DFT results

Crystal  Symmetry  Method  Theoretical electronic band gap [eV]
Ba3TeS2  P-3m1  HSE  2.29